Calculated properties

Calculations on the Ba-Tl compound BaTl3 (space group P63/mmc, no. 194) with DFT (r2SCAN) yield a phonon-limited resistivity at room temperature along the most conductive direction (r2SCAN) of 37.24 uOhm cm, a ratio of the largest to the smallest principal resistivity calculated with r2SCAN of 2.52, a phonon-limited electrical resistivity at 77 K from the Ziman formula of 15.07 uOhm cm, a temperature coefficient of the phonon-limited resistivity at room temperature in r2SCAN of 0.34 % per K, an electron transport lifetime τtr at room temperature (Drude model, r2SCAN) of 5.2 fs and a plasma energy ħω_p (r2SCAN) of 3.90 eV.
Calculations on SrNiAsH2 (space group P63/mmc) with DFT (r2SCAN) yield a phonon-limited resistivity at room temperature along the most conductive direction (r2SCAN) of 16.91 uOhm cm.
Calculations on PSe3Y4 (space group I4/mmm, no. 139) with DFT (r2SCAN) yield a phonon-limited resistivity at room temperature along the most conductive direction (r2SCAN) of 18.45 uOhm cm and a phonon-limited resistivity–density product at room temperature of 125.0 μΩ cm g/cm³.
Calculations on barium magnesium silicide (BaMg2Si2) (space group I4/mmm, no. 139) with DFT (r2SCAN) yield a phonon-limited resistivity at room temperature along the most conductive direction (r2SCAN) of 59.71 uOhm cm, a ratio of the largest to the smallest principal resistivity calculated with r2SCAN of 1.34, a phonon-limited electrical resistivity at 77 K from the Ziman formula of 8.98 uOhm cm, a temperature coefficient of the phonon-limited resistivity at room temperature in r2SCAN of 0.373 % per K, an electron transport lifetime τtr at room temperature (Drude model, r2SCAN) of 19.6 fs and a plasma energy ħω_p (r2SCAN) of 1.96 eV.
With DFT (r2SCAN), we obtain for potassium copper sulfide (K3Cu2S3) (space group P-62m, no. 189) a phonon-limited resistivity at room temperature along the most conductive direction (r2SCAN) of 45.16 uOhm cm, a ratio of the largest to the smallest principal resistivity calculated with r2SCAN of 192.33, a r2SCAN electron-phonon resistivity at 77 K in the Ziman approximation of 11.05 uOhm cm, a phonon-limited (1/ρ)(dρ/dT) at room temperature of 0.36 % per K, an electron transport lifetime τtr at room temperature (Drude model, r2SCAN) of 11.6 fs and a plasma energy ħω_p (r2SCAN) of 2.50 eV.
Calculations on lithium nickel silicide (Li3Ni2Si2) (space group R-3m, no. 166) with DFT (r2SCAN) yield a phonon-limited resistivity at room temperature along the most conductive direction (r2SCAN) of 7.09 uOhm cm, a ratio of the largest to the smallest principal resistivity calculated with r2SCAN of 2.18, a r2SCAN electron-phonon resistivity at 77 K in the Ziman approximation of 0.98 uOhm cm, a temperature coefficient of the phonon-limited resistivity at room temperature in r2SCAN of 0.40 % per K, an electron transport lifetime τtr at room temperature (Drude model, r2SCAN) of 17.3 fs and a plasma energy ħω_p (r2SCAN) of 5.71 eV.
With DFT (r2SCAN), we obtain for the Mg-Ir-Al compound MgIr3Al2 (space group Cmmm, no. 65) a phonon-limited resistivity at room temperature along the most conductive direction (r2SCAN) of 1.79 uOhm cm, a ratio of the largest to the smallest principal resistivity calculated with r2SCAN of 1.2, a r2SCAN electron-phonon resistivity at 77 K in the Ziman approximation of 0.28 uOhm cm, a temperature coefficient of the phonon-limited resistivity at room temperature in r2SCAN of 0.384 % per K, an electron transport lifetime τtr at room temperature (Drude model, r2SCAN) of 62.7 fs and a plasma energy ħω_p (r2SCAN) of 6.32 eV.
Calculations on the Mg-Rh-Al compound MgRh2Al (space group Fm-3m, no. 225) with DFT (r2SCAN) yield a phonon-limited resistivity at room temperature along the most conductive direction (r2SCAN) of 2.83 uOhm cm, a ratio of the largest to the smallest principal resistivity calculated with r2SCAN of 1, a r2SCAN electron-phonon resistivity at 77 K in the Ziman approximation of 0.36 uOhm cm, a temperature coefficient of the phonon-limited resistivity at room temperature in r2SCAN of 0.381 % per K, an electron transport lifetime τtr at room temperature (Drude model, r2SCAN) of 43.9 fs and a plasma energy ħω_p (r2SCAN) of 6.28 eV.
With DFT (r2SCAN), we obtain for barium iridium silicide (BaIr2Si2) (space group I4/mmm, no. 139) a phonon-limited resistivity at room temperature along the most conductive direction (r2SCAN) of 10.70 uOhm cm, a ratio of the largest to the smallest principal resistivity calculated with r2SCAN of 2.26, a r2SCAN electron-phonon resistivity at 77 K in the Ziman approximation of 2.72 uOhm cm, a temperature coefficient of the phonon-limited resistivity at room temperature in r2SCAN of 0.376 % per K, an electron transport lifetime τtr at room temperature (Drude model, r2SCAN) of 25.3 fs and a plasma energy ħω_p (r2SCAN) of 3.37 eV.
With DFT (r2SCAN), we obtain for the Ca-Pd-Ga compound CaPdGa3 (space group Cmcm, no. 63) a phonon-limited resistivity at room temperature along the most conductive direction (r2SCAN) of 18.47 uOhm cm, a ratio of the largest to the smallest principal resistivity calculated with r2SCAN of 1.29, a r2SCAN electron-phonon resistivity at 77 K in the Ziman approximation of 3.65 uOhm cm, a temperature coefficient of the phonon-limited resistivity at room temperature in r2SCAN of 0.356 % per K, an electron transport lifetime τtr at room temperature (Drude model, r2SCAN) of 13.2 fs and a plasma energy ħω_p (r2SCAN) of 4.21 eV.
Calculations on hafnium ruthenium carbide (HfRu3C) (space group Pm-3m, no. 221) with DFT (r2SCAN) yield a phonon-limited resistivity at room temperature along the most conductive direction (r2SCAN) of 12.38 uOhm cm, a ratio of the largest to the smallest principal resistivity calculated with r2SCAN of 1, a r2SCAN electron-phonon resistivity at 77 K in the Ziman approximation of 1.39 uOhm cm, a temperature coefficient of the phonon-limited resistivity at room temperature in r2SCAN of 0.38 % per K, an electron transport lifetime τtr at room temperature (Drude model, r2SCAN) of 24.4 fs and a plasma energy ħω_p (r2SCAN) of 4.02 eV.
With DFT (r2SCAN), we obtain for B2CScTi (space group R3m, no. 160) a phonon-limited resistivity at room temperature along the most conductive direction (r2SCAN) of 12.98 uOhm cm, a ratio of the largest to the smallest principal resistivity calculated with r2SCAN of 1.34, a r2SCAN electron-phonon resistivity at 77 K in the Ziman approximation of 0.39 uOhm cm, a phonon-limited (1/ρ)(dρ/dT) at room temperature of 0.55 % per K, an electron transport lifetime τtr at room temperature (Drude model, r2SCAN) of 17.3 fs and a plasma energy ħω_p (r2SCAN) of 4.46 eV.
With DFT (r2SCAN), we obtain for BaPd2P2 (space group P4/mmm) a phonon-limited resistivity at room temperature along the most conductive direction (r2SCAN) of 13.90 uOhm cm.
With DFT (r2SCAN), we obtain for hafnium indium sulfide (Hf2InS) (space group P-6m2, no. 187) a phonon-limited resistivity at room temperature along the most conductive direction (r2SCAN) of 29.84 uOhm cm, a ratio of the largest to the smallest principal resistivity calculated with r2SCAN of 1.79, a r2SCAN electron-phonon resistivity at 77 K in the Ziman approximation of 6.44 uOhm cm, a temperature coefficient of the phonon-limited resistivity at room temperature in r2SCAN of 0.36 % per K, an electron transport lifetime τtr at room temperature (Drude model, r2SCAN) of 11.5 fs and a plasma energy ħω_p (r2SCAN) of 3.49 eV.
Calculations on the Li-Ni-Al compound LiNi2Al4 (space group I41/amd, no. 141) with DFT (r2SCAN) yield a phonon-limited resistivity at room temperature along the most conductive direction (r2SCAN) of 6.69 uOhm cm.
Calculations on AlC2GeTi4 (space group P-6m2, no. 187) with DFT (r2SCAN) yield a phonon-limited resistivity at room temperature along the most conductive direction (r2SCAN) of 15.44 uOhm cm, a ratio of the largest to the smallest principal resistivity calculated with r2SCAN of 1.87, a r2SCAN electron-phonon resistivity at 77 K in the Ziman approximation of 1.67 uOhm cm, a phonon-limited (1/ρ)(dρ/dT) at room temperature of 0.43 % per K, an electron transport lifetime τtr at room temperature (Drude model, r2SCAN) of 19.3 fs and a plasma energy ħω_p (r2SCAN) of 3.73 eV.
Calculations on AsSiTa (space group P4/nmm, no. 129) with DFT (r2SCAN) yield a phonon-limited resistivity at room temperature along the most conductive direction (r2SCAN) of 42.26 uOhm cm, a ratio of the largest to the smallest principal resistivity calculated with r2SCAN of 1.02, a r2SCAN electron-phonon resistivity at 77 K in the Ziman approximation of 5.90 uOhm cm, a temperature coefficient of the phonon-limited resistivity at room temperature in r2SCAN of 0.38 % per K, an electron transport lifetime τtr at room temperature (Drude model, r2SCAN) of 15.1 fs and a plasma energy ħω_p (r2SCAN) of 2.76 eV.
With DFT (r2SCAN), we obtain for CaRh2P2 (space group I4/mmm) a phonon-limited resistivity at room temperature along the most conductive direction (r2SCAN) of 36.47 uOhm cm, a ratio of the largest to the smallest principal resistivity calculated with r2SCAN of 2.74, a r2SCAN electron-phonon resistivity at 77 K in the Ziman approximation of 6.82 uOhm cm, a temperature coefficient of the phonon-limited resistivity at room temperature in r2SCAN of 0.398 % per K, an electron transport lifetime τtr at room temperature (Drude model, r2SCAN) of 8.9 fs and a plasma energy ħω_p (r2SCAN) of 2.95 eV.
With DFT (r2SCAN), we obtain for the La-Zn-Al compound LaZn2Al2 (space group I4/mmm, no. 139) a phonon-limited resistivity at room temperature along the most conductive direction (r2SCAN) of 11.56 uOhm cm, a ratio of the largest to the smallest principal resistivity calculated with r2SCAN of 1.99, a r2SCAN electron-phonon resistivity at 77 K in the Ziman approximation of 2.15 uOhm cm, a temperature coefficient of the phonon-limited resistivity at room temperature in r2SCAN of 0.37 % per K, an electron transport lifetime τtr at room temperature (Drude model, r2SCAN) of 15.3 fs and a plasma energy ħω_p (r2SCAN) of 4.81 eV.
Calculations on CeNSb (space group P4/nmm, no. 129) with DFT (r2SCAN) yield a phonon-limited resistivity at room temperature along the most conductive direction (r2SCAN) of 13.23 uOhm cm, a ratio of the largest to the smallest principal resistivity calculated with r2SCAN of 34.17, a r2SCAN electron-phonon resistivity at 77 K in the Ziman approximation of 3.55 uOhm cm, a temperature coefficient of the phonon-limited resistivity at room temperature in r2SCAN of 0.36 % per K, an electron transport lifetime τtr at room temperature (Drude model, r2SCAN) of 14.0 fs and a plasma energy ħω_p (r2SCAN) of 4.23 eV.
Calculations on BSbSc3 (space group Pm-3m, no. 221) with DFT (r2SCAN) yield a phonon-limited resistivity at room temperature along the most conductive direction (r2SCAN) of 37.05 uOhm cm, a ratio of the largest to the smallest principal resistivity calculated with r2SCAN of 1, a r2SCAN electron-phonon resistivity at 77 K in the Ziman approximation of 4.79 uOhm cm, a temperature coefficient of the phonon-limited resistivity at room temperature in r2SCAN of 0.38 % per K, a τ_Drude(300 K) of 14.6 fs and a plasma energy ħω_p (r2SCAN) of 3.01 eV.
Calculations on titanium vanadium boride (TiVB2) (space group Amm2, no. 38) with DFT (r2SCAN) yield a phonon-limited resistivity at room temperature along the most conductive direction (r2SCAN) of 8.10 uOhm cm.
With DFT (r2SCAN), we obtain for zirconium arsenide (ZrAs2) (space group Pnma, no. 62) a phonon-limited resistivity at room temperature along the most conductive direction (r2SCAN) of 41.76 uOhm cm, a ratio of the largest to the smallest principal resistivity calculated with r2SCAN of 2.97, a r2SCAN electron-phonon resistivity at 77 K in the Ziman approximation of 7.49 uOhm cm, a temperature coefficient of the phonon-limited resistivity at room temperature in r2SCAN of 0.368 % per K, an electron transport lifetime τtr at room temperature (Drude model, r2SCAN) of 27.6 fs and a plasma energy ħω_p (r2SCAN) of 1.80 eV.
Calculations on LiMg2Pt2Sb2 (space group P-4m2) with DFT (r2SCAN) yield a phonon-limited resistivity at room temperature along the most conductive direction (r2SCAN) of 13.38 uOhm cm, a ratio of the largest to the smallest principal resistivity calculated with r2SCAN of 1.17, a r2SCAN electron-phonon resistivity at 77 K in the Ziman approximation of 2.65 uOhm cm, a temperature coefficient of the phonon-limited resistivity at room temperature in r2SCAN of 0.35 % per K, a τ_Drude(300 K) of 15.1 fs and a plasma energy ħω_p (r2SCAN) of 4.81 eV.